Y3RuAu2 (P4/mmm, No. 123) by PET-OMat-S (machine-learned potential) (remark: without LO-TO splitting) → highest phonon wavenumber at q = 0 (without LO–TO splitting) 201 cm⁻¹